DFT results

## wurtzite gallium nitride (P6_3mc, hexagonal), Fe incorporated on the Ga sublattice paired with Mg incorporated on the Ga sublattice, charge -1, spin 5/2, about Cs symmetry, nucleus: Ga with 4 N at 1.91 to 1.96 Å, 3.16 Å from the atom with the most spin, mean of 2 alike
HSE06 results
remark: the isotropic part lacks core polarization
smallest-magnitude principal value of the ⁶⁹Ga hyperfine tensor: 6.81 MHz
⁶⁹Ga principal hyperfine coupling constant (second largest in magnitude): 7.52 MHz
principal value of A(⁶⁹Ga) with the greatest magnitude: 11.2 MHz